Simulation summary

## Ti2PSe2, freestanding sheet, 180°-twisted bilayer, Se-on-P stacking
r²SCAN results
E_vac − EF: 5.44 eV

## CaTlSCl, freestanding sheet
HSE results
remark: doubtful
IP: 7.60 eV

## chalcopyrite copper aluminum sulfide
BEEF-vdW results
onset energy of strong light absorption (abs. coeff. 10/μm): 3.111 eV
reflectivity at 589 nm: 22.39 %
index of refraction at 589 nm: 2.794
extinction coefficient at 589 nm: 0.074
index of refraction at 193 nm: 2.957
extinction coefficient at 193 nm: 1.746
observed: refractive index 2.4 (chalcopyrite)

## Hf2CdC [Cmcm]
r²SCAN results
ΔHf: -0.70 eV atom⁻¹

## Mn2Pd4SiGe [Amm2], 1 + 1 superlattice
GGA-PBEsol results
net spin moment: 1.02 μ_B/atom

## MnCoFe6Pd2Ni2 [Pm], 1 + 1 superlattice
r²SCAN results
net spin moment: 2.01 μ_B/atom

## Ta2Pd5Ir5 [P2/c], superlattice with a 2 + 2 repeat
GGA-PBEsol results
volume per atom: 14.7 Å³/atom

## CsSbS2 [R3m]
r2SCAN+rVV10 results
remark: doubtful: it includes the strain energy of another functional's geometry
ΔHf: -0.82 eV atom⁻¹

## ordered In0.5Ga0.5As0.25P0.25Sb0.5 [P2], superlattice with a 1 + 1 repeat
GGA-PBEsol results
reflectivity at 589 nm: 39.33 %
index of refraction at 589 nm: 3.969
extinction coefficient at 589 nm: 1.215
index of refraction at 193 nm: 0.827
extinction coefficient at 193 nm: 2.298

## silicon monophosphide, freestanding sheet, 2L, parallel orientation, P eclipsing P
HSE06+D3 results
conduction band minimum below the vacuum level: 4.36 eV

## V2B3 [Cmcm]
r²SCAN results
D(E) averaged from about 0.4 eV below to about 0.4 eV above EF: 0.378 states/eV per atom

## SrNiPtGe [P2/m], 1 + 1 superlattice
r²SCAN results
D_calc: 8.254 g/cm^3
mean nearest-neighbour (NN) spacing: 2.616 Å
lattice parameter a: 5.836 Å
b lattice parameter: 4.210 Å
lattice constant c: 7.329 Å
conventional unit cell angle β: 112.3 °

## HfZrCN [P-6m2], superlattice with a 2 + 2 repeat
PET-OMat-S (machine-learned potential) results
volume per atom: 12.4 Å³/atom

## NbSe2 [R-3m]
GFN1-xTB (tight binding) results
D(E) averaged from about 0.4 eV below to about 0.4 eV above EF: 1.123 states/eV per atom

## Cs2LaScCd2S6 [Amm2], superlattice with a 2 + 2 repeat
HSE12s results
50th-percentile optical transition energy: 7.230 eV

## MnFeCo2Si2 [Pmc21], superlattice with a 1 + 1 repeat
PBEsol+DMFT results
calculated band gap Eg: 0.00 eV